Calculated properties

We ran transition-state theory on optB88-vdW//r²SCAN+rVV10 on the reaction N-H* + HfCl4 → N-HfCl3* + HCl on θ-TaN(0001), with a full layer of NH in the places of the next N (0.89 nm² cell, gas at 10 Pa) (remark: not checked against measurements; its electronic state is in doubt) and found that its activation energy from the local Arrhenius slope for gaseous product desorption at 250 °C is 0.38 eV and its decadic logarithm of the rate constant for release of the gaseous product from the surface in s⁻¹ at 250 °C is 10.7.
We ran HSE06 (partly with r²SCAN force constants) + T-matrix and Boltzmann transport on Zr on Si's site in 4H-SiC (space group P63mc) (4H polytype, quasi-cubic (k) Si site, neutral, 1e20 defects/cm³) (remark: the same calculation in r2SCAN missed its lab check; from a small supercell, whose images affect the defect strongly) and found that its mean phonon-defect scattering rate τ⁻¹ at 2 THz from the force-constant perturbation V_K alone is 0.38 ns⁻¹, its mean phonon-defect scattering rate τ⁻¹ at 3 THz from the force-constant perturbation V_K alone is 2.2 ns⁻¹, its mean phonon-defect scattering rate τ⁻¹ at 4 THz from the force-constant perturbation V_K alone is 9.2 ns⁻¹, its mean phonon-defect scattering rate τ⁻¹ at 6 THz from the force-constant perturbation V_K alone is 150 ns⁻¹, its mean phonon-defect scattering rate τ⁻¹ at 8 THz from the force-constant perturbation V_K alone is 130 ns⁻¹ and its mean phonon-defect scattering rate τ⁻¹ at 12 THz from the force-constant perturbation V_K alone is 39 ns⁻¹.
When H2O adsorbed on a full inhibitor layer of (dimethylamino)trimethylsilane (bound by SiMe3(NMe2) + H* → SiC3H9* + C2H7N; 2.8 per nm²) on amorphous SiO2 surface bearing 4.1 OH groups per nm² (1.45 nm² cell) is calculated with r²SCAN+rVV10 (remark: this method missed its lab check on layers' densities and losses; one patch of a glass that a learned potential made; the slab has a lower form), the molecular ΔE_ads (negative for binding) is -0.58 eV.
When the gas-phase oxidative addition of HCl to Pt(PF3)3 to form PtHCl(PF3)3 is calculated with PW6B95-D3(BJ)//ωB97X-D3(BJ) (remark: the same calculation in ωB97M-V missed its lab check on transition metals' reaction enthalpies; the path may end in a higher isomer of the product), the enthalpy change of the reaction at 298 K is -9.7 kJ/mol.
We ran PBE0-D3(BJ)//ωB97X-D3(BJ) on the gas-phase dissociative electron attachment e⁻ + V(NMe2)3 → V(NMe2)2 + NMe2⁻ (remark: not checked against measurements) and found that its reaction threshold energy from thermochemistry at 0 K is 2.57 eV.
When the reaction Ru(EtCp)* + O* → Ru(cyclo[C(CHCH3)CHCHCHCH])* + OH* on Ru(10-11) is calculated with harmonic transition-state theory on optB88-vdW//rev-vdW-DF2 (remark: the same calculation in rev-vdW-DF2 missed its lab check on barriers; the barrier may be too low, as DFT didn't follow the whole path), the log10 of the forward rate coefficient in s⁻¹ per surface site at 200 °C, for unit coverages of the reactants is -1.3, the log10 of the forward rate coefficient in s⁻¹ per surface site at 300 °C, for unit coverages of the reactants is 1.3, the log10 of the forward rate coefficient in s⁻¹ per surface site at 400 °C, for unit coverages of the reactants is 3.0 and the log10 of the site-normalized backward rate constant in s⁻¹ at unit coverages, 300 °C is 3.4.
When the gas-phase dissociation c-C4H8 → C4H7 (SMILES [CH]1CCC1) + H (parent molecule: cyclobutane) is calculated with r²SCAN-D4//ωB97X-D3(BJ) (remark: not checked against measurements), the D_0 is 3.95 eV.
When the gas-phase reaction Si(CH3)3(N(CH3)2) + cyclo[NHSiH2NHSiH2] → Si(CH3)3(NHSiH2NHSiH2N(CH3)2) (second reactant: a molecular model of a silazane ring of two Si; surface modeled: silicon nitride) is calculated with transition-state theory with Eckart tunneling on PBE0-D3(BJ)//ωB97X-D3(BJ) (remark: not checked against measurements; a structure keeps a stray imaginary mode), the log₁₀ of the rate coefficient in cm³ molecule⁻¹ s⁻¹ at 100 °C in the high-pressure limit is -23.3, the log₁₀ of the rate coefficient in cm³ molecule⁻¹ s⁻¹ at 200 °C in the high-pressure limit is -22.0, the log₁₀ of the rate coefficient in cm³ molecule⁻¹ s⁻¹ at 300 °C in the high-pressure limit is -21.1 and the log₁₀ of the rate coefficient in cm³ molecule⁻¹ s⁻¹ at 400 °C in the high-pressure limit is -20.5.
We ran r²SCAN+rVV10 on rev-vdW-DF2 geometries on single Zr atom on freestanding pristine monolayer 1H-NbS2 (remark: this method missed its lab check; noisy, as this method makes the sheet falsely magnetic) and found that its E_ads at the most favorable site, referenced to the isolated atom, positive for binding is 7.28 eV and its energy of the transition state for crossing the sheet, with the free atom as zero is -3.64 eV.
We ran r²SCAN+rVV10 on SiCl4 adsorbed on amorphous Si3N4 (NH2: 4.3 nm⁻², NH: 4.3 nm⁻²) (coverage 0.86 per nm², intact) (remark: one small patch, and a learned potential made the glass; the surface is metastable, as it has a lower form; a bond of the surface opens) and found that its slab deformation energy is 2.40 eV, its ΔE_def of the adsorbate is 3.23 eV, its adsorbate-surface interaction energy E_int at the adsorbed geometry is -6.59 eV, its nonlocal dispersion component of E_ads is -0.48 eV, its adsorption-induced change in zero-point energy is 0.01 eV and its top harmonic vibrational wavenumber of the adsorbate is 564 cm⁻¹.
We ran rev-vdW-DF2 on the step with initial state cyclo[CCH(O)CH2CH2CCHCHCH]* and final state CCHCHCHCCH2CH2CHO* on Rh (111) (remark: this method missed its lab check) and found that its forward activation barrier from the adsorbed reactant is 0.78 eV.
When H* on Mo(110) with 10.7 pre-adsorbed F* per nm² (1.12 nm² cell) is calculated with optB88-vdW//rev-vdW-DF2 (remark: the same calculation in rev-vdW-DF2 missed its lab check on clean surfaces; the layer has a lower arrangement that the search missed), the energy of formation from H2(g) is -0.53 eV and the change in adsorbate binding energy from the clean surface (positive = weakened, negative = strengthened) is 0.14 eV.
When solid Hf(C7H7)(C5H5) (C7H7 has SMILES C1=CC=C[CH-]C=C1) (molecular crystal, space group Pnma, 4 formula units per primitive cell, hypothetical packing copied from the Zr analogue) is calculated with rev-vdW-DF2, the D_calc is 2.381 g/cc, the shortest lattice parameter is 8.133 Å, the median of the three unit-cell edge lengths is 10.483 Å, the maximum cell length is 10.950 Å and the lowest zone-centre optical phonon wavenumber is 28 cm⁻¹.
We ran HSE06 on r²SCAN+rVV10 geometries on planar-constrained hexagonal h-AlN with 27.1% of the cations replaced by Sc (stress-free, one quasi-random Al35Sc13N48 cell) (remark: this method missed its lab check) and found that its calculated E_gap (counting any defect levels) is 3.0 eV.
When As_i in B20 RuSi is calculated with DD-RSH-CAM (remark: a lower state may be missing; the guest may have taken a host atom's site; this method missed its lab check), the most positive thermodynamically stable charge state is 1 e and the lower limit of the stable charge states is 0.00 e.
We ran rev-vdW-DF2 on the reaction 52 TiAl(s) + Al(CH3CH(CH2)CH3)3(g) → 53/2 TiAl2(s) + 27/2 TiH2(s) + 12 TiC(s) (remark: this method missed its lab check, putting depositions too far uphill) and found that its reaction energy (electronic) is -31.44 eV, its Gibbs free energy of reaction at 200 °C and 1 bar partial pressure of each gas is -30.11 eV, its Gibbs free energy of reaction at 300 °C and 1 bar partial pressure of each gas is -29.37 eV and its Gibbs free energy of reaction at 400 °C and 1 bar partial pressure of each gas is -28.67 eV.